First-principles data

Within ωB97X-D3(BJ), an intermediate of the gas-phase ligand exchange Pt(MeCp)(CH3)3 + Al(C2H5)3 → Pt(C2H5)(MeCp)(CH3)2 + Al(C2H5)2(CH3) (singlet, with both the old and the new bonds) is found to have an entropy difference ΔS vs. free reactants (298 K, 1 bar) of -234.0 J/(mol K), a length of the extra platinum-aluminum bond connecting the two reaction partners of 2.53 Å, a bond order (Mayer) of the additional Pt···Al bonding interaction between the reactants of 0.29, a length of the extra hydrogen-aluminum bond connecting the two reaction partners of 1.98 Å, a bond order (Mayer) of the additional H···Al bonding interaction between the reactants of 0.17 and a Hirshfeld fragment charge (first reactant) of 0.12 e.
Within rev-vdW-DF2, the band of the bend of OH bonded to Si (mixed with the Si-O stretch of OH bonded to Si; motion of the slab's own bonds; the lower in wavenumber of 2 such; one mode per cell) at the reacting site after the step Y-O-H* + HfCl4 → Y-O-HfCl3* + HCl (earlier: YCp3 binds at O-H and loses Cp as CpH, then H2O replaces the grafted group's Cp with OH, releasing CpH (twice)) on (101)-oriented alpha-cristobalite SiO2 with 4.9 Q3 Si-OH surface sites per nm² (A_cell = 1.6 nm²) (remark: not checked against measurements; one OH had gained or lost an atom beforehand, which the equation doesn't show; the product may have lower forms; less sure, as it couples to atoms that were held) is found to have a per-cell infrared absorption intensity for light polarized normal to the surface of 15 km/mol.
Within LAK on r2SCAN geometries, an In atom (bonded to 5 O; to 6 O without the defect; 2.79 Å from the defect) at an O vacancy holding one H (charge +1; as H on metal; the missing O was bonded to 3 In and 1 Zn; nearest metals Zn at 1.8 Å, In at 2.2 Å, In at 2.3 Å, In at 2.8 Å and In at 2.9 Å) in amorphous In-Zn oxide (In:Zn = 1:1) (remark: such values missed their lab check, which had only other elements; a learned potential made the glass) is found to have a ¹¹⁵In quadrupolar coupling constant C_Q of 172 MHz.
Within r2SCAN on HSE06 geometries, the W_{In} defect in InGaZnO4 (P2/m, no. 10) (Ga and Zn ordered in rows, charge +1, spin 1, on the In site with 6 O at a mean 2.19 Å, about C2h symmetry, nucleus: W with 6 O at 2.02 to 2.13 Å, part of the defect and with the most spin) (remark: sensitive to the k-mesh) is found to have a net unpaired spin inside the atomic Voronoi polyhedron of 1.490 electrons.
Within HSE06 ΔSCF on r2SCAN+rVV10 geometries, a surface Hf atom (bonded to 4 O and 2 F, and to Cl of the adsorbate; 1.1 Å below the adsorbate-free surface's top heavy atom) beside intact adsorbed TiCl4 on fluorinated monoclinic HfO2(001), with 7.6 bridging F per nm² (coverage 0.95 per nm²) (remark: its lab check passed, but had no case like this; one of several forms of this termination; the surface is metastable, as it has a lower form; its calibration, in a metal, may not carry over; less sure for a transition metal in a compound) is found to have an EB(Hf 4f7/2) (adsorbate-free surface E_vac = 0, calibrated to one experimental line) of 23.12 eV.
Within r2SCAN molecular dynamics, one impact of a neutral 50 eV Ar atom on clean Mo(110) (polar angle of incidence 75°, impact parameters of 1.79 Å and 1.24 Å with respect to two first-layer Mo atoms, surface temperature 0 K, depth counted downward from the top host atom) (remark: one trajectory, not a mean) is found to have a potential energy gain after 0.8 fs of -0.03 eV, a potential energy gain after 5 fs of -0.03 eV, a potential energy gain after 9.2 fs of -0.03 eV, a potential energy gain after 13.4 fs of -0.02 eV, a potential energy gain after 17.6 fs of -0.02 eV and a potential energy gain after 21.7 fs of -0.01 eV.
the reaction Rh(EtCp)(cod)* → Rh(cod)* + (EtCp)* on Rh(211) precovered with 11.2 H per nm² (1.78 nm² cell, cod: 1,5-cyclooctadiene) was studied in harmonic transition-state theory on RPBE//rev-vdW-DF2 (remark: may be too fast, as any rise to the separated fragments isn't counted), where its log10 of the reactive sticking probability at 300 °C, assuming no blocking by the layer equals -16.3.
Within r2SCAN-D4//ωB97X-D3(BJ), the gas-phase dissociative ionization e⁻ + P(iPr)3 → P(iPr)2 + iPr⁺ + 2 e⁻ (remark: not checked against measurements) is found to have a minimum energy thermochemically required for the reaction at 0 K of 9.83 eV.